Simulation summary

Within PBEsol, Ta2NbC3 in Immm is found to have a near-Fermi-level density of states (DOS, window half-width ≈ 0.2 eV) of 0.314 states/eV per atom.
Within PW91, CaLu2ZrCu4 in R-3m (uniaxial strain ∥ [0001]: -0.75%) is found to have a near-Fermi-level density of states (DOS, window half-width ≈ 0.2 eV) of 0.764 states/eV per atom.
Within PBEsol, Se in Pm-3m (+1.2% (001) biaxial strain) is found to have a near-Fermi-level density of states (DOS, window half-width ≈ 0.2 eV) of 0.484 states/eV per atom, a mean Fermi velocity ⟨vF⟩ of 15.98 10⁵ m/s and a direction-averaged in-plane stress σip (positive for tension) of 2.212 GPa.
Within PBE, Ta4CN2 in I4/mmm is found to have a near-Fermi-level density of states (DOS, window half-width ≈ 0.2 eV) of 0.411 states/eV per atom.
Within PBE, La2Au2SnAs in P-6m2 (-2% (0001) biaxial strain) is found to have a near-Fermi-level density of states (DOS, window half-width ≈ 0.2 eV) of 0.952 states/eV per atom, an E(ε) − E(0) of 7.786 meV/atom and a direction-averaged in-plane stress σip (positive for tension) of -2.374 GPa.
RuFe2Ni in P4/mmm (uniaxial strain ∥ [001]: +3%) was studied in r²SCAN, where its near-Fermi-level density of states (DOS, window half-width ≈ 0.2 eV) equals 1.064 states/eV per atom, its mean Fermi velocity ⟨vF⟩ equals 2.373 10⁵ m/s, its spin polarization near the Fermi level equals -33.92 % and its largest local spin magnetic moment μ_spin equals 3.105 Bohr magnetons.
Within PBE, MnRhNiGe in F-43m is found to have a near-Fermi-level density of states (DOS, window half-width ≈ 0.2 eV) of 0.819 states/eV per atom, a mean Fermi velocity ⟨vF⟩ of 3.492 10⁵ m/s, a spin polarization near the Fermi level of -33.81 % and a largest local spin magnetic moment μ_spin of 3.440 Bohr magnetons.
Within rSCAN, KNaVF6 in F-43m (-1% biaxial strain in the (001) plane) (remark: doubtful: the run may have ended in a false, metastable or unconverged electronic or spin state) is found to have a near-Fermi-level density of states (DOS, window half-width ≈ 0.2 eV) of 0.601 states/eV per atom, a spin polarization near the Fermi level of 100 % and a largest local spin magnetic moment μ_spin of 0.979 Bohr magnetons.
Within revPBE, ordered Hf0.2Zr0.4Ti0.4N in I4/mmm (under biaxial strain of +2.4% in the (110) plane, other dimensions fixed) is found to have a near-Fermi-level density of states (DOS, window half-width ≈ 0.2 eV) of 0.430 states/eV per atom.
ordered Mo0.5W0.5N in P4/mmm was studied in PBE, where its near-Fermi-level density of states (DOS, window half-width ≈ 0.2 eV) equals 0.663 states/eV per atom and its mean Fermi velocity ⟨vF⟩ equals 5.736 10⁵ m/s.
Within r2SCAN+SOC, WCrGe2Si2 in Amm2 (+2% (001) biaxial strain) (remark: doubtful) is found to have a near-Fermi-level density of states (DOS, window half-width ≈ 0.2 eV) of 0.108 states/eV per atom.
CoFe4 in Fmmm was studied in r2SCAN+rVV10, where its near-Fermi-level density of states (DOS, window half-width ≈ 0.2 eV) equals 0.445 states/eV per atom, its spin polarization near the Fermi level equals -43.86 % and its largest local spin magnetic moment μ_spin equals 2.653 Bohr magnetons.
Within LAK, AuAg2In2 in Aea2 is found to have a near-Fermi-level density of states (DOS, window half-width ≈ 0.2 eV) of 0.367 states/eV per atom.
Gd2MnAlO6 in R-3 (at p = 16 GPa) was studied in PBE (remark: doubtful), where its near-Fermi-level density of states (DOS, window half-width ≈ 0.2 eV) equals 0.532 states/eV per atom and its spin polarization near the Fermi level equals 28.30 %.
Within PBE+D3(BJ), ordered SnSSe0.5Te0.5 in P3m1 is found to have a near-Fermi-level density of states (DOS, window half-width ≈ 0.2 eV) of 0.237 states/eV per atom.
tetragonal NbRu was studied in r²SCAN, where its near-Fermi-level density of states (DOS, window half-width ≈ 0.2 eV) equals 1.094 states/eV per atom and its mean Fermi velocity ⟨vF⟩ equals 4.911 10⁵ m/s.